LiOH·H2O [C2/m]; r2SCAN meta-GGA; formation enthalpy -1.36 eV/atom; vs observed: formation enthalpy = -188.77 kcal/mol for LiOH(H2O) (single crystal, 298 K)
Fe2O3(OH) [C2/m]; r²SCAN+U; formation enthalpy -1.34 eV/atom
Zr₄Al₃ [P6/mmm]; r2SCAN meta-GGA; formation enthalpy -0.51 eV/atom
Zr2Pd2Sn [P42/mnm]; r2SCAN meta-GGA; formation enthalpy -0.75 eV/atom
LuGaS2 [P63/mmc]; HSE06 hybrid DFT; formation enthalpy -1.45 eV/atom
Ta3C2 [R-3m]; GGA-PBE; formation enthalpy -0.62 eV/atom
L21 Fe₂CrSi; r2SCAN meta-GGA; formation enthalpy -0.08 eV/atom
RbSnF3 [P21/m]; rev-vdW-DF2; formation enthalpy -2.61 eV/atom
MgMn₂Ni₄Al [I4₁/amd]; r2SCAN meta-GGA; formation enthalpy -0.36 eV/atom
CrAl [Pm3̄m]; r2SCAN meta-GGA; formation enthalpy -0.23 eV/atom
Mg₂SbN₃ [Cc]; HSE06 hybrid DFT; formation enthalpy -0.39 eV/atom
Ba2Eu(BO3)2 [Cm]; r2SCAN meta-GGA; formation enthalpy -2.96 eV/atom